Simulation summary

formula  case  method  remark  change in the conduction band offset (GaSe-type AlTe's edge minus the polar layer's) [eV]  change in the mean electrostatic potential at GaSe-type AlTe's atoms relative to the polar layer's [V]
AlTe/α-In₂Se₃ heterostructure (GaSe-type monolayer on polar monolayer)  1×1 on 1×1 cells, the polar layer strained to fit, as the polar layer's dipole switches from away from GaSe-type AlTe to toward it  rev-vdW-DF2 with spin-orbit coupling  not checked against measurements  -0.883  0.885